Calculated properties

Within r²SCAN+rVV10, chalcopyrite MgGeSb2 is found to have a formation enthalpy of -0.11 eV/atom.
Ca3Mg6SnGeSi3 [P63] was studied in DFT-r2SCAN, where its formation enthalpy equals -0.41 eV/atom.
Within DFT-r2SCAN, Nd2SbO [P4/nmm] is found to have a formation enthalpy of -2.26 eV/atom.
Cr6AlSi2B6 [Cmmm] was studied in DFT-r2SCAN, where its formation enthalpy equals -0.35 eV/atom.